transition-state theory on HSE06-D3(BJ)//r2SCAN+rVV10 predicts that the reaction [C5H13O2Si]* + MoCl5 → Cl* + [C5H13O2Si]MoCl4* at a full inhibitor layer of trimethoxy(propyl)silane (bound by Si(nPr)(OMe)3 + H* → SiC5H13O2* + CH4O; 2.5 per nm²) on a-HfO₂ with a surface OH coverage of 6.7 per nm² (1.19 nm² cell, gas at 10 Pa) (remark: not checked against measurements; an unconfirmed saddle; its electronic state is in doubt; one patch of a glass that a learned potential made; with estimated vibrations) has a log10 of the rate constant of the reaction from the adsorbed state in s⁻¹ (400 °C) of 2.7.